DFT results

Within PET-OMat-S (machine-learned potential), Mn4VFeSi2N2 [I422] is found to have a lowest optical phonon at the zone centre (negative if imaginary) of 120.5 cm⁻¹. WCo3Ni4 [I4/mmm] was studied in MACE-MPA-0 (machine-learned potential), where its lowest optical phonon at the zone centre (negative if imaginary) equals 113.1 cm⁻¹. Within PET-MAD-S 1.6 (machine-learned potential), Ir3PtAl4 [P2/m] is found to have a lowest optical phonon at the zone centre (negative if imaginary) of 67.77 cm⁻¹. MnAg2Sn [Fm-3m] was studied in PET-OMat-S (machine-learned potential), where its lowest optical phonon at the zone centre (negative if imaginary) equals 95.27 cm⁻¹.